Calculated properties

Calculations on an O atom (bonded to 2 In and 1 Ga; 3.99 Å from the defect) at an O vacancy (charge +2; the missing O was bonded to 1 In, 1 Ga and 1 Zn; nearest metals Zn at 2.0 Å, In at 2.3 Å, Ga at 2.9 Å, Zn at 3.2 Å and Ga at 3.3 Å) in low-density non-crystalline InGaZnO$_{4}$ (mass density 4.75 g/cm³) with HSE06 on r²SCAN geometries (remark: such values missed their lab check; a learned potential made the glass) yield a ¹⁷O QCC (C_Q) of 4.77 MHz.